Rb₂PdF₆ (P3̄m1, no. 164) by HLE16 (remark: doubtful) -> hole mass (harmonic mean over directions) 7.729 m_e
Y₂TeH₄ (R3̄m, no. 166) by HSE06 -> formation energy -1.0 eV per atom
CdS (Cmc2₁, no. 36) by HSE06 -> calculated band gap 2.3 eV [experiment: CdS (phase not stated): band gap = 2.4 eV (bulk crystal)]
NbBSe (R3̄m, no. 166) by rVV10 -> elastic constant C33 80.60 GPa, elastic constant C44 19.10 GPa, Poisson's ratio (Hill average) 0.242